Computed values

Formula & System & Theory & Remark & Lower-bound Δlog₁₀(uptake rate) at 400 °C (Cl-terminated SiGe minus SiO₂) & Lower-bound Δlog₁₀(uptake rate) at 500 °C (Cl-terminated SiGe minus SiO₂) & Lower-bound Δlog₁₀(uptake rate) at 600 °C (Cl-terminated SiGe minus SiO₂) & Upper bound on log10 of the uptake rate ratio of Cl-terminated SiGe to SiO₂ at 400 °C & Upper bound on log10 of the uptake rate ratio of Cl-terminated SiGe to SiO₂ at 500 °C & Upper bound on log10 of the uptake rate ratio of Cl-terminated SiGe to SiO₂ at 600 °C \\
\hline
Si0.5Ge0.5(100)-(2×1), with one Cl on each dimer atom versus amorphous SiO2 with 4.1 OH per nm² & initial uptake of SiH4 with no inhibitor, precursor partial pressure 10 Pa & transition-state theory on rev-vdW-DF2//r²SCAN+rVV10 (no better than guessing on published processes) & this method missed its lab check on sticking probabilities; first steps on ideal surfaces, not a film's selectivity; one patch of a glass that a learned potential made; the limits are for a further step that takes 1 s or no time; the slab has a lower form; this approach missed its lab check on selectivity & -8.4 & -9.0 & -9.5 & 0.5 & 0.5 & 0.6 \\